Simulation summary

Sc2TeSe (space group R3m) by BEEF-vdW => electronic density of states near the Fermi level (within about 0.4 eV) 0.508 states/eV per atom